bond-breaking step that turns adsorbed CH3CH(CH3)NC(CH3)NC(CH3)CH3 into adsorbed CH3CH(CH3)NC(CH3)NC(CH2)CH3 plus hydrogen adatom on Al/Ni-terminated NiAl(110); optB88-vdW//rev-vdW-DF2 (remark: not checked against measurements); reaction energy at infinite separation of the adsorbed species: -0.06 eV
gallium(III) antimonide-I, Si at the Sb position, 1×10²⁰ cm⁻³ of defects in the -1 charge state, neglecting phonon-carrier scattering; HSE06 (partly with r²SCAN force constants) + T-matrix and Boltzmann transport (remark: the same calculation in r2SCAN missed its lab check on dopants that give free carriers; the defect's scattering is probably a little low); mean defect-induced phonon scattering rate at 0.5 THz: 0.029 ns⁻¹; mean defect-induced phonon scattering rate at 1 THz: 0.54 ns⁻¹; mean defect-induced phonon scattering rate at 1.5 THz: 5.8 ns⁻¹; mean defect-induced phonon scattering rate at 2 THz: 28 ns⁻¹; mean defect-induced phonon scattering rate at 3 THz: 58 ns⁻¹
interstitial H near the interface of HfO2/SiO2 on Si(110), 2.7 Å into the amorphous SiO2 from interface 3, the second interface of SiO2 with HfO2, bonded to 1 O at charge +1, bonded to 2 Hf at charge -1; HISS (remark: one site in one model; its depth differs with its charge; the same calculation in HSE06 missed its lab check); effective correlation energy U for defect charge q = 0: -5.07 eV
SiMe3Cl adsorbed on bare β-Ga2O3(010), intact molecule, surface coverage 0.73 nm^-2; r²SCAN+rVV10 (remark: the surface is metastable, as it has a lower form; at best metastable, as a reacted form is lower in r2SCAN+rVV10); E_def,surf: 0.19 eV; deformation energy of the adsorbate: 0.11 eV; interaction energy of the strained adsorbate and surface in the distortion/interaction analysis: -1.46 eV; nonlocal dispersion component of E_ads: -0.39 eV
gas-phase dissociative ionization e⁻ + SeHEt → SeH + C2H5⁺ + 2 e⁻; CCSD(T)//ωB97X-D3(BJ) (remark: not checked against measurements); 0 K thermochemical limit for the reaction: 10.70 eV
the reaction Al(CH3CH(CH2)CH3)2(acac)* → Al(CH3CH(CH2)CH3)(acac)* + CH3CH(CH2)CH3* on Al/Rh-terminated RhAl(110), acac: acetylacetonate; harmonic transition-state theory on RPBE//rev-vdW-DF2 (remark: only an estimate, as no saddle converged); log10(k_rev/s⁻¹) at 300 °C, per site at unit coverages: 1.3; base-10 logarithm of the reactive sticking coefficient at 300 °C: -23.5
Mo(C6H6)2 adsorbed on Mo(110); r²SCAN+rVV10//rev-vdW-DF2 (remark: the same calculation in rev-vdW-DF2 missed its lab check on binding energies); Gibbs adsorption energy within the harmonic approximation at 200 °C and 10 Pa: -1.13 eV; Gibbs adsorption energy within the harmonic approximation at 300 °C and 10 Pa: -0.88 eV; Gibbs adsorption energy within the harmonic approximation at 400 °C and 10 Pa: -0.64 eV
Cu self-adatom on Cu(100) with 25 at.% Mg in the outermost layer; GGA-PBEsol (remark: not checked against measurements; the adatom is metastable, as it's lower once it enters or rearranges the surface; the added element's arrangement is assumed); minimum activation energy for surface diffusion by hopping: 0.598 eV; exchange-mechanism migration barrier of the adatom at the surface: 0.392 eV
the gas-phase ion-pair formation e⁻ + BH(OH) → BH⁺ + OH⁻ + e⁻; B2GP-PLYP-D3(BJ)//ωB97X-D3(BJ) (remark: not checked against measurements); 0 K thermochemical limit for the reaction: 13.44 eV
clean (0001) facet of Ru, reaction Ru(dmpd)2 → C14H21Ru* + H* (by C-H scission; Ru(dmpd)2 = bis(2,4-dimethylpentadienyl)ruthenium) at a full inhibitor layer of acetic acid (bound by AcOH → C2H3O2* + ½ H2; 7.6 per nm²), less one molecule per cell,, surface cell area 1.57 nm²; r²SCAN+rVV10 (remark: not checked against measurements); E_TS − E(separated reactants): 1.54 eV; transition-state energy relative to the adsorbed state: 2.15 eV; ΔE_TS = E_TS(with inhibitor) − E_TS(without inhibitor), best site on each surface: 5.20 eV
clean (110) facet of W, reaction [S]* + Ta(NMe2)5 → NMe2* + [S]Ta(NMe2)4 (Ta(NMe2)5 = pentakis(dimethylamido)tantalum) at a full inhibitor layer of butanethiol (bound by BuSH → C4H9* + S* + ½ H2; 2.7 per nm²), surface cell area 1.48 nm²; r²SCAN+rVV10; reacting Ta-S distance at the transition state: 3.81 Å; reacting Ta-N distance at the transition state: 2.66 Å; reacting N-W distance at the transition state: 2.41 Å
vapor-phase ligand metathesis of TiBr4 with BCl3 giving TiBr3Cl and BBrCl2; transition-state theory with Eckart tunneling on PW6B95-D3(BJ)//ωB97X-D3(BJ) (remark: not checked against measurements); decadic logarithm of the reaction rate constant in cm³ per molecule per second at 100 °C in the high-pressure limit: -20.6; decadic logarithm of the reaction rate constant in cm³ per molecule per second at 200 °C in the high-pressure limit: -19.3; decadic logarithm of the reaction rate constant in cm³ per molecule per second at 300 °C in the high-pressure limit: -18.3; decadic logarithm of the reaction rate constant in cm³ per molecule per second at 400 °C in the high-pressure limit: -17.7
gas-phase reaction e + SF4Cl → SF3Cl + F⁺ + 2e; B2GP-PLYP-D3(BJ)//ωB97X-D3(BJ) (remark: not checked against measurements); 0 K thermochemical limit for the reaction: 19.18 eV
NH2/NH-terminated amorphous Si3N4 (4.3 NH2/nm², 4.3 NH/nm²), reaction N-H* + Hf(NO3)4 → N-Hf(NO3)3* + HNO3, lateral cell area 1.16 nm², under 10 Pa of gas; transition-state theory on ωB97M-V//r²SCAN+rVV10 (remark: not checked against measurements; its edge-sharing tetrahedra may be unusually reactive; one patch of a glass that a learned potential made; the slab has a lower form); Arrhenius activation energy for product desorption into the gas phase at 250 °C: 0.45 eV; log10 of the desorption rate constant of the gaseous product in s⁻¹ at 250 °C: 12.6
In-Ga-Zn oxide (amorphous, 2:1:2 metal atomic ratio), In atom (bonded to 4 O; 3.99 Å from the defect) at interstitial H (charge -1; as H on metal; nearest metals Zn at 1.6 Å, In at 2.0 Å, Zn at 2.8 Å, Zn at 3.5 Å and Zn at 3.6 Å); HSE06 on r²SCAN geometries (remark: such values missed their lab check, which had only other elements; a learned potential made the glass; usually not the lowest form at this charge; the sign means little, as η is near 1); ¹¹⁵In nuclear quadrupole coupling constant (C_Q): 232 MHz
amorphous Al2O3 on amorphous SiO2, Si atom (bonded to 3 O at 1.64 to 1.72 Å and 1 Al at 2.58 Å; 1.3 Å from the defect's centre; 0.2 Å into the amorphous SiO2 from the interface) at an O vacancy (charge 0; 0.5 Å into the amorphous SiO2 from the interface) in a stack; r²SCAN ΔSCF on HSE06 geometries (remark: atoms' shifts narrowly missed their lab check; one small model of the interface; the frozen core made Si's shifts 12% too large in test molecules); Si 2p core-level shift (CLS) referenced to the same atom in the defect-free cell: -0.70 eV
gaseous TiI2⁺, doublet, cation of: titanium diiodide; ωB97X-D3(BJ); E_ZPE: 0.047 eV
amorphous In-Ga-Zn oxide (In:Ga:Zn = 5:1:6), O atom (neighbours Ga at 1.82 Å (which has 3 O), Zn at 1.94 Å (4 O), Zn at 1.96 Å (4 O); 3.13 Å from the defect) at an O vacancy holding one H (charge 0; as H on metal; the missing O was bonded to 3 In and 1 Ga; nearest metals In at 2.2 Å, Ga at 2.5 Å, In at 2.7 Å, In at 2.9 Å and Zn at 3.4 Å); r²SCAN (remark: a learned potential made the glass; it may ionize in a larger cell; this form is never the stable one in HSE06); s contribution to the local spin moment in the PAW sphere: 0.007 electrons; on-site p spin magnetisation within the PAW radius: 0.064 electrons
the reaction IrCl(CO)3* + AlH3* → Ir(CO)3* + AlH3Cl* on Al/Ir-terminated IrAl(110); harmonic transition-state theory on r²SCAN+rVV10//rev-vdW-DF2 (remark: the same calculation in rev-vdW-DF2 missed its lab check on barriers; a bond is so stretched that an adsorbate may be little more than its pieces; the path may rise further; the barrier may be far too high, as the path may not begin at the reactant's lowest pose; only an estimate, as no saddle converged); log10 of the site-normalized forward rate constant in s⁻¹ at unit coverages, 200 °C: 0.5; log10 of the site-normalized forward rate constant in s⁻¹ at unit coverages, 300 °C: 2.6; log10 of the site-normalized forward rate constant in s⁻¹ at unit coverages, 400 °C: 4.1; log10(k_rev/s⁻¹) at 300 °C, per site at unit coverages: -6.0
the aqueous cleavage of the Si-Si bond of Si(SiH3)F2-SiH3 (a cluster model of silicon) by H2F3⁻, 3 further explicit waters, etchant at 1 mol/L, associative path; LC-ωPBE-D3(BJ)/SMD//B3LYP-D4 (remark: this method missed its lab check); Gibbs energy change ΔG for forming the prereaction complex from the separated reactants at 25 °C: 20.3 kJ/mol; relative Gibbs energy of intermediate 1 (adduct, 25 °C, separated reactants = 0): 2.4 kJ/mol; relative Gibbs energy ΔG of INT2 (bond cleaved, incoming group bound to the central atom, 25 °C, separated reactants as zero): 81.3 kJ/mol; G(TS3) − G(separated reactants) at 25 °C for forming the Si–F bond with 3 H transfers: 80.9 kJ/mol; ΔG(separated reactants → product complex) at 25 °C: -110.7 kJ/mol
amorphous Ga-Zn mixed oxide with a molar Ga-to-Zn ratio of 5:1, O atom (bonded to 3 Ga at 1.87 to 1.89 Å), pristine structure from quench run 1; r²SCAN (remark: such values missed their lab check; a learned potential made the glass); C_Q (e²qQ/h) of ¹⁷O: 6.32 MHz; EFG tensor asymmetry: 0.34
a-Ta2O5 (4.7 OH/nm²), bis(ethylcyclopentadienyl)ruthenium adsorbed on a full inhibitor layer of ethanol (bound by EtOH + OH* → C2H5O* + H2O; 4.7 per nm²), less one molecule per cell,, lateral cell area 1.27 nm², under 10 Pa of gas; transition-state theory on r²SCAN+rVV10 (remark: not checked against measurements; one patch of a glass that a learned potential made; the slab has a lower form; with estimated vibrations); log10 of the equilibrium fractional coverage by the intact molecule at 250 °C, ignoring reactions: -6.9
Sm-doped tetragonal (P42/nmc) Hf0.5Zr0.5O2 with Sm on 12.5% of cation sites and compensating vacancies on 3.12% of O sites, fully relaxed, single Hf14Zr14Sm4O62 SQS; HSE (remark: not checked against measurements; the tetragonal cell is distorted, and is tetragonal only on average; nearer to cubic than to tetragonal); shortest pseudocubic lattice parameter: 5.135 Å; intermediate pseudo-cubic cell parameter: 5.151 Å; longest edge of the pseudocubic cell: 5.153 Å
monoclinic hafnium dioxide, interstitial Hf, charge +1, spin 1/2, about C1 symmetry, nucleus: Hf with 7 O at 2.11 to 2.47 Å and 2 Hf at 2.56 to 2.72 Å, part of the defect and with the most spin; HSE (remark: hardly checked against measurements for such a metal; the orbital term is left out, and may be large; the isotropic part lacks core polarization); ¹⁷⁷Hf isotropic hyperfine parameter a_iso: 162 MHz; ¹⁷⁷Hf dipolar HFC A_dip (A∥ = A_iso + 2A_dip): 16.2 MHz